nitrogen vacancy with an added hydrogen atom near the interface of SiO₂ deposited on the polar faces of GaN, depth 5.9 Å in the GaN, N-polar (0001̄) face against SiO₂, interface 2 by r²SCAN (remark: one site in one model; one charge is only metastable; the passivant doesn't stay bonded at the defect; an unsure charge correction; its depth differs with its charge; the same calculation in HSE06 missed its lab check) → defect transition level (+4/+2) above EV of GaN -0.31 eV, defect transition level (+3/+2) above EV of GaN -0.78 eV
interstitial O near the Al₂O₃/GaN(0001) interface, 5.1 Å into a-Al₂O₃ from interface 2, N-face GaN(0001̄)/a-Al₂O₃, bonded to 2 Al + 1 O for q = 0, to 3 Al for q = -2 by HSE06 (remark: one site in one model; a metastable level; the defect moves or rebonds away from this site; its depth differs with its charge; this method missed its lab check) → defect transition level (0/-1) above EV of GaN 1.51 eV, (0/-1) charge transition level below the CBM of GaN 1.70 eV, thermodynamic transition level ε(0/-1) relative to the valence band maximum of amorphous Al₂O₃ 2.41 eV, EC − Et (0/-1, a-Al₂O₃) 3.02 eV, defect transition level (-1/-2) above EV of GaN 0.96 eV, (-1/-2) charge transition level below the CBM of GaN 2.25 eV